When the A-type step on the (111) surface of cubic copper (Fm3̄m) (unreconstructed monatomic step, vicinal (223) surface, terrace width 10.2 Å, Cu atom with coordination number 7 (cutoff 3.03 Å)) is calculated with DFT-PBEsol, the atomic shift from the bulk-truncated position perpendicular to the vicinal plane (positive toward the vacuum) is -0.13 Å, the average relative bond-length change Δd/d_bulk is -1.8 % and the occupied d-band center relative to the Fermi level is -2.41 eV. We ran DFT-HSE06 on interstitial O in amorphous InGaZnO4 (at a site where it rests at charge 0 as a peroxide ion, with O bonded to Ga at 1.85 Å, In at 2.28 Å, In at 2.29 Å, and O bonded to Zn at 1.96 Å, In at 2.22 Å) (remark: a learned potential made the glass; not checked against measurements, and a related check on crystals missed; one site in one model) and found that its trap level Et − Ev (2−/0) is 1.47 eV. When crystalline germanium (Fd-3m) with 3.4×10²⁰ cm⁻³ of phosphorus impurities occupying 0.781% of the lattice sites (periodic charge-neutral doping, pristine r2SCAN lattice constants, SOC not included, using the L-valley conduction band edge) is calculated with DFT-r2SCAN (remark: not checked against measurements), the shift of the valence band maximum on doping, referenced to the host atomic cores is -0.033 eV, the unfolded spectral weight of the valence band maximum is 99 %, the P contribution to the valence band maximum is 0.5 %, the conduction-band shift ΔEc relative to the undoped crystal, aligned at the host cores is -0.058 eV, the spectral weight retained by the conduction band edge is 95 % and the P-projected weight of the conduction-band edge is 1.4 %. We ran harmonic transition-state theory on r2SCAN+rVV10//rev-vdW-DF2 on the reaction cyclo[CH(Si)CHCHCHCH]* → (Cp)* + Si* on Si-terminated TiSi(210) (axes b < c < a) (remark: the same calculation in rev-vdW-DF2 missed its lab check on barriers; the saddle has no imaginary mode on a rigid slab; the saddle is mainly another motion than the bond's breaking) and found that its log10 of the rate constant of the forward reaction in s⁻¹ at 200 °C is 6.9, its log10 of the rate constant of the forward reaction in s⁻¹ at 300 °C is 8.0, its log10 of the rate constant of the forward reaction in s⁻¹ at 400 °C is 8.8 and its log10(k_rev/s⁻¹) at 300 °C, per site at unit coverages is 2.8. When the gas-phase dissociative electron attachment e⁻ + MoCl4(PMe3) → MoCl3(PMe3) + Cl⁻ is calculated with B2GP-PLYP-D3(BJ)//ωB97X-D3(BJ) (remark: not checked against measurements; a ground state's spin is unsure), the thermochemical onset at 0 K is -0.04 eV. We ran ωB97M-V/SMD//B3LYP-D4 on the third intermediate in the aqueous cleavage of the Ge-O bond of Ge(OH)3-OGe(OH)3 (a cluster model of GeO2) by acid hydrolysis with H3O⁺ (3 further explicit waters, etchant at 1 mol/L, associative path; at this point: adduct) and found that its Wiberg bond order (WBO) of the germanium–oxygen bond to the leaving group is 0.32, its central Ge atomic charge (IAO) is 1.75 e and its IAO partial charge of the leaving oxygen atom is -0.80 e. We ran DFT-r2SCAN on an O atom (bonded to 3 In; 3.40 Å from the defect) at an O vacancy (charge +2; the missing O was bonded to 2 In, 1 Ga and 1 Zn; nearest metals Zn at 2.0 Å, Ga at 2.4 Å, In at 2.4 Å, In at 2.4 Å and Zn at 3.2 Å) in amorphous InGaZnO_x (In/Ga/Zn molar ratio 2/1/2) (remark: not checked against measurements; a learned potential made the glass; includes a lasting rearrangement of the glass; without the cell's charged background, about 0.2 eV higher per unit of positive charge; with the core hole its sign may differ) and found that its initial-state O 1s binding energy relative to the average for oxygen in the defect-free film is -0.16 eV and its initial-state O 1s core-level binding energy shift relative to the same atom in the defect-free structure is 0.22 eV. When the Hᵢ-V_W complex in 2H-tungsten diselenide (2H polytype, at the measured lattice, charge -1, atom: Se with 2 W at 2.48 Å, 2.6 Å from the defect) is calculated with DFT-r2SCAN (remark: the ground state's spin is unsure), the ground-state partial charge on selenium from Bader analysis is -0.51 e and the Se Bader charge variation ΔQ with respect to the perfect lattice is 0.03 e. When a C dangling bond (backed by three Si) near the interface of SiO2 on 4H-SiC(11-20) (0.9 Å into the 4H-SiC from interface 2) is calculated with DFT-HSE06 (remark: one site in one model; shallow levels aren't counted), the most stable defect charge state at the valence-band edge of 4H-SiC is 0.00 e and the q(EF = EC), 4H-SiC is -1 e. When the gas-phase dissociative electron attachment e⁻ + ZnMe(iPr) → ZnMe + iPr⁻ is calculated with B2GP-PLYP-D3(BJ)//ωB97X-D3(BJ) (remark: not checked against measurements), the thermochemical onset at 0 K is 2.96 eV. We ran r2SCAN ΔSCF on the Oᵢ defect in beta-silicon nitride (P6₃/m) (charge 0, atom: N with 1 O at 1.52 Å and 3 Si at 1.78 to 1.87 Å, 1.5 Å from the defect) (remark: such values missed their lab check) and found that its N 1s binding energy shift with respect to the corresponding site in the pristine bulk is 2.33 eV, its N 1s core-level shift with respect to the site-averaged pristine bulk value is 2.43 eV, its initial-state contribution to the N 1s core-level shift relative to the same site in the perfect crystal is 2.45 eV and its final-state term of the N 1s CLS (referenced to the equivalent site in the defect-free bulk) is -0.12 eV. We ran TASK on oxygen-vacancy–hydrogen complex near the interface of an amorphous HfO₂ film on amorphous InGaZnO₄ (a-InGaZnO₄ side of interface 1, d = 2.4 Å) (remark: one site in one model; shallow levels aren't counted; the passivant doesn't stay bonded at the defect; includes a wider rearrangement of the stack; its depth differs with its charge) and found that its energetically favored charge state with the Fermi level at the top of the valence band of amorphous InGaZnO₄ is 3 e and its q(EF = E_CBM), a-InGaZnO₄ is 1 e.